NbS [P-6m2, No. 187], +1.5% uniaxial strain along [1-100], other dimensions held / r2SCAN+D3(BJ) / DOS within ~0.2 eV of EF 0.599 states/eV per atom / Fermi velocity averaged over the Fermi surface 5.759 10⁵ m/s / ΔE vs. the undeformed cell 3.389 meV/atom / uniaxial stress σ (positive in tension) 4.479 GPa
AlBi2Se4 [R-3m, No. 166], on the lattice of InBi2Se4 / GFN1-xTB (tight binding) / C11 35.00 GPa / C12 34.90 GPa / C13 3.65 GPa / C33 9.48 GPa / C44 3.50 GPa
Sr3Mg2P4 [C2/m, No. 12], +2% biaxial strain in the (100) plane, other dimensions held / HSE / calculated energy gap 0.55 eV
Zr2CuAs2 [P63/mmc, No. 194] / r²SCAN / crystal density 7.310 g/cm³ / mean NN distance 2.534 angstrom / cell parameter a 3.959 angstrom / c-axis lattice parameter 13.25 angstrom / mean Cu-site bond distance (CN = 3) 2.286 angstrom